Simulation summary

- tetragonal strontium titanate, substitutional gold impurity at the titanium site, charge 0, spin 1/2, about C1 symmetry, nucleus: Ti with 6 O at 1.83 to 2.02 Å, 3.95 Å from the atom with the most spin: PBEsol on HSE06 geometries (remark: not checked against measurements; this charge is never the stable one; some of the distortion may be the host's own) ⁴⁷Ti quadrupolar coupling constant -18.1 MHz
- rutile TiO2 (P42/mnm), Os on Ti's site, charge -1, spin 1/2, about C2h symmetry, nucleus: Ti with 6 O at 1.93 to 2.03 Å, 3.58 Å from the atom with the most spin, mean of 4 alike: hybrid DFT (HSE06) (remark: not checked against measurements) ⁴⁷Ti quadrupolar coupling constant -20.2 MHz, asymmetry of the EFG tensor 0.63